Computed values

crystal & symmetry & case & theory & remark & result \\
\hline
BiVO4 (bismuth vanadate) & Pnna & point defect Vac_O^{0} (3-fold site), 48-atom supercell & CAM-B3LYP & - & computed widest gap near the Fermi level 4.295 eV; computed gap between filled and empty levels 4.295 eV \\
Bi3Sb5O14 & P1 & - & PBEsol & - & formation energy -1.31 eV per atom \\
InAsO4 & Cmcm & neutral As vacancy, 36-atom cell, from the pure elements & r2SCAN+D3(BJ) & doubtful: it includes the strain energy of another functional's geometry & formation energy 8.89 eV \\
ZnGaSnSb3 & Imm2 & neutral Sb vacancy (next to 2 Sn and 2 Zn), 30-atom cell, from the pure elements & HSE06 & doubtful: it includes the strain energy of another functional's geometry & formation energy 1.28 eV \\